{"compound": "InP", "space_group": "#216", "system": "ordered alloy with Si substituting for 1 of 8 P atoms, neutral In8P7Si supercell, space group F-43m, uniaxial tension along [111], all other stress components relaxed", "method": "DFT (r2SCAN)", "distance between the In-P neighbours that the load stretches most (at 0% tensile strain) [Å]": 2.569, "distance between the In-P neighbours that the load stretches most (at 1% tensile strain) [Å]": 2.580, "distance between the In-P neighbours that the load stretches most (at 2.5% tensile strain) [Å]": 2.599, "distance between the In-P neighbours that the load stretches most (at 5% tensile strain) [Å]": 2.638, "distance between the In-P neighbours that the load stretches most (at 7.5% tensile strain) [Å]": 2.684, "distance between the In-P neighbours that the load stretches most (at 10% tensile strain) [Å]": 2.740}